DFT results

Calculations on vacancy-mediated migration of Ge in VN in P-6m2 (substitutional on the N site, paired with V_N) with optB86b-vdW on r2SCAN geometries (remark: not checked against measurements; a structure wasn't relaxed in its final electronic state) yield a solute–vacancy binding enthalpy at 0 K (positive when the pair is bound) of 0.47 eV.
With RPBE on r2SCAN geometries, we obtain for vacancy-mediated migration of Sn in Ni3Si in Pm-3m (from substitutional Sn on the Ni sublattice plus an Ni vacancy, the most stable pair having Sn on an Si site) (remark: not checked against measurements; the host rearranges differently round the pair and the lone vacancy) a solute–vacancy binding enthalpy at 0 K (positive when the pair is bound) of 0.62 eV.